First-principles data

Crystal	Space group	System	Functional	Remark	Result
trigonal Ge5Si3	P3m1	-	PBE0	-	calculated smallest direct gap 1.518 eV
orthorhombic TaNbV2N4	Pmm2	+1% equibiaxial strain in (001)	PET-OMat-S (machine-learned potential)	-	mean atomic volume 10.0 Å3/atom
Hf4ZrN5	I4/mmm	+1% biaxial strain in the (001) plane	r2SCAN	-	out-of-plane strain normal to (001) -0.491 %
cubic indium germanate	Fd-3m	6 GPa	r2SCAN+D3(BJ)	doubtful	directional harmonic mean hole mass ⟨1/m_h*⟩⁻¹ 1.831 m₀